First-principles data

monoclinic TaSe3(10-1)/orthorhombic Cu2SnTe3(010) was studied in r²SCAN+rVV10, where its work of separation W_sep equals 0.217 J/m^2, its smallest cross-interface atomic separation equals 3.21 Å and its junction contact potential equals 0.701 eV.
cubic Ge(110)/cubic Ba2MgWO6(110), coincidence cell 2 was studied in r²SCAN+rVV10, where its work of separation W_sep equals 1.15 J/m^2, its smallest cross-interface atomic separation equals 1.95 Å and its interface dipole potential equals 1.84 eV.
Within r²SCAN+rVV10 with HSE06 band edges, the hexagonal ZnO(10-10)/orthorhombic Ag3AsS4(110) interface is found to have a barrier height for holes going from the film to the substrate of -1.02 eV and a barrier height for electrons going from the substrate to the film of -0.0875 eV.
Within r²SCAN+rVV10 with HSE06 band edges, the hexagonal V2AlC(0001)/orthorhombic LaYO3(110) interface (remark: this method failed a lab check: a barrier's change between two metals on one substrate) is found to have an n-type Schottky barrier height of 2.09 eV and a p-type Schottky barrier height of 4.26 eV.
Within r²SCAN+rVV10, orthorhombic GeS(100)/orthorhombic Cs2P3(111) is found to have a work of separation W_sep of 0.370 J/m^2, a smallest cross-interface atomic separation of 2.56 Å and an interface dipole potential of 1.59 eV.
orthorhombic NiGe(101)/anti-K2NiF4-type Ca4P2O(101) was studied in r²SCAN+rVV10, where its smallest cross-interface atomic separation equals 2.37 Å and its interface dipole potential equals 2.56 eV.
Within r²SCAN+rVV10, tetragonal SnO2(110)/SiC(110) [F-43m] is found to have a work of separation W_sep of 1.81 J/m^2, a smallest cross-interface atomic separation of 1.68 Å and an interface dipole potential of 0.891 eV.
Within r²SCAN+rVV10 with HSE06 band edges, the tetragonal FeGa3(111)/orthorhombic SnS(100) interface is found to have a barrier height for holes going from the film to the substrate of 0.229 eV and a barrier height for electrons going from the substrate to the film of -0.0791 eV.
Within r²SCAN+rVV10, trigonal La2O2S(0001)/cubic GeTe(100), coincidence cell 2 is found to have a work of separation W_sep of 0.648 J/m^2, a smallest cross-interface atomic separation of 1.85 Å and an interface dipole potential of -1.13 eV.
cubic ScB12(100)/tetragonal Hf3Ge2(100) was studied in r²SCAN+rVV10, where its work of separation W_sep equals 4.37 J/m^2, its smallest cross-interface atomic separation equals 2.14 Å and its junction contact potential equals 1.51 eV.
the InP/ZnSe heterojunction (substrate: ZnSe0.75Te0.25(110)) was studied in HSE06 + SOC, where its barrier height for holes going from the first layer to the second layer equals 0.546 eV, its calculated band gap of the first layer equals 1.43 eV and its calculated band gap of the second layer equals 2.11 eV.
Within r²SCAN+rVV10 with HSE06 band edges, the emplectite BiCuS2(001)/orthorhombic perovskite BaTiO3(100) interface is found to have a barrier height for holes going from the film to the substrate of 1.46 eV and a barrier height for electrons going from the substrate to the film of -0.850 eV.